Within DD-RSH-CAM, Nb_Ge in Ge4Se3S (space group P-1, no. 2) (ordered alloy, 2i site coordinated by 1 S and 2 Se, mean distance 2.53 Å) is found to have a dNN(Nb–S) at q = -1 of 2.53 angstrom and a distance of the Nb atom from the lattice site, charge -1 of 0.77 angstrom.